formula  symmetry  functional  photon energy at which the direct absorption coefficient reaches 1 μm⁻¹ [eV]  calculated energy difference ΔE (absorption onset minus band gap) [eV]  photon energy at which the direct absorption coefficient reaches 10 μm⁻¹ [eV]  α at 589 nm (direct transitions only) [per μm]  ideal PCE at 0.5 μm absorber thickness (direct transitions only) [%]
Li2TcF6  P-31m  r²SCAN shifted to the HSE06 gap  4.54  0.05  7.20  0.00  0.0